DFT results

When hexafluoroacetylacetone (enol) adsorbed on methylated a-SiO2 (SiOCH model) with 2.8 Si-CH3 and 1.4 OH per nm² (surface cell area 1.45 nm²) is calculated with transition-state theory on rev-vdW-DF2//r2SCAN+rVV10 (remark: not checked against measurements; one patch of a glass that a learned potential made; the slab may have a lower form), the Arrhenius parameter E_a of molecular desorption at 250 °C is 0.62 eV, the log10 of the molecular desorption rate constant in s⁻¹ at 150 °C is 10.8 and the log10 of the molecular desorption rate constant in s⁻¹ at 250 °C is 12.2.